According to r2SCAN meta-GGA, Si: silicon with 1 O and 1 H added, and 1 Si removed, in charge state −1, structure 28529f has an E_rel (start = 0) of -2.54 eV.
According to r2SCAN meta-GGA, HfO2: polar orthorhombic HfO2 with 1 N added and 3 O removed, in charge state −1, structure 8e328f has an E_rel (start = 0) of -0.37 eV.